Computed values

r2SCAN predicts that Nb₂CN in No. 166 has a density of 7.94 g/cc, an energy above the lowest-energy combination of other phases of 61 meV atom⁻¹, a cohesion energy of 7.25 eV/atom and a Fermi-level density of states of 0.29 per eV per atom.

r2SCAN gives CaSrNaGeN₃ in No. 12 a density of 4.21 g/cc and a cohesion energy of 4.02 eV/atom.